formula & space group & case & theory & remark & result \\
\hline
TiWCN & R3m, rhombohedral & - & r2SCAN meta-GGA & - & N(E) within ~0.2 eV of E$_F$ 0.320 states/eV per atom; ⟨v$_F$⟩ 6.408 10⁵ m/s \\
Mn$_2$Cu$_2$GeSb & Pmm2, orthorhombic & +2% biaxial strain in the (100) plane & DFT (PBEsol) & - & N(E) within ~0.2 eV of E$_F$ 0.613 states/eV per atom; spin polarisation near the Fermi level -3.71 %; highest spin moment of any atom 3.066 μB; strain energy per atom 5.999 meV atom⁻¹; mean in-plane normal stress in the tension-positive convention 3.187 GPa \\
SnSi$_3$Ge$_4$ & P3m1, trigonal & +1% biaxial strain in the (11-20) plane, other dimensions held & DFT (PBEsol) & - & N(E) within ~0.2 eV of E$_F$ 0.046 states/eV per atom; strain energy per atom 2.307 meV atom⁻¹; mean in-plane normal stress in the tension-positive convention 1.694 GPa \\
Ga$_4$S$_3$Se$_3$ & P2/m, monoclinic & - & PBE+D3(BJ) & doubtful & N(E) within ~0.2 eV of E$_F$ 0.150 states/eV per atom \\
NaAlSi & P4/nmm, tetragonal & +1.5% biaxial strain in the (001) plane & DFT-LDA & - & N(E) within ~0.2 eV of E$_F$ 0.138 states/eV per atom; strain energy per atom 2.860 meV atom⁻¹; mean in-plane normal stress in the tension-positive convention 1.583 GPa \\
Zr$_3$Ag$_3$Au$_2$ & Pmm2, orthorhombic & - & AM05 & - & N(E) within ~0.2 eV of E$_F$ 0.596 states/eV per atom \\
SrCaNb$_2$O$_6$ & P4/mmm, tetragonal & - & PBE+U & - & N(E) within ~0.2 eV of E$_F$ 0.239 states/eV per atom \\
AgCo$_2$Al$_3$ & P2/m, monoclinic & - & DFT-LDA & - & N(E) within ~0.2 eV of E$_F$ 0.543 states/eV per atom \\